{"formula": "monoclinic GaZnLiO3", "sg": "P2_1, No. 4", "xc": "a calculation of effective masses (r2SCAN on HSE06's structure, without spin-orbit coupling)", "VB1–VB2 splitting at the VBM [eV]": 0.00}
{"formula": "rhombohedral ZrInSe3", "sg": "R-3, No. 148", "xc": "r2SCAN", "VB1–VB2 splitting at the VBM [eV]": 0.64, "closest approach in energy of the top valence band to the next lower band around the VBM [eV]": 0.37, "energy separation between the VBM and the opposite-spin valence band edge [eV]": 0.00}
{"formula": "hexagonal SnP2O7", "sg": "P6_3/m, No. 176", "xc": "a calculation of effective masses (r2SCAN on HSE06's structure, without spin-orbit coupling)", "VB1–VB2 splitting at the VBM [eV]": 0.04}
{"formula": "Na2CdGeO4", "sg": "Pmn21", "xc": "a calculation of effective masses (r2SCAN on HSE06's structure, without spin-orbit coupling)", "VB1–VB2 splitting at the VBM [eV]": 0.23}